Calculated properties

Q: What does r2SCAN+rVV10 give for Ag<sub>2</sub>SnTe<sub>3</sub> [Cmc2<sub>1</sub>, #36]?
A: The electron effective mass along [001] is 0.051 mₑ, the electron effective mass along b is 0.083 mₑ and the m<sub>e</sub>* along a is 0.089 mₑ.